Calculated properties

When an O vacancy with added N near the interface of amorphous HfO2 on amorphous SiO2 (2.0 Å into the amorphous HfO2 from interface 1) is calculated with HISS (remark: one site in one model; includes a wider rearrangement of the stack; the same calculation in HSE06 missed its lab check), the thermodynamic transition level ε(+3/-1) relative to the valence band maximum of amorphous HfO2 is 2.03 eV.